crystal  symmetry  method  result
BeLiP  R-3m  TASK  calculated minimum direct band gap 3.259 eV
Hg2SiSe2S2  P1  TASK  calculated Eg 1.99 eV